First-principles data

cubic Li2S(111) surface, 16.4 Å slab
functional: PET-MAD-S 1.6+D3(BJ) (machine-learned potential)
surface energy per unit area: 0.60 J/m2

TaMoN2 in P-3m1, (10-10) surface, 5.0 Å film
functional: DFT-r2SCAN
remark: doubtful: it includes the strain energy of another functional's geometry
surface energy per unit area: 2.03 J/m2